rocksalt HgTe in Fm-3m was studied in DFT (PBEsol), where its formation energy per atom equals -0.06 eV atom⁻¹. In the lab, HgTe (F-43m) shows a formation enthalpy of -7.6 kcal/mol, or -0.165 eV/atom (298 K).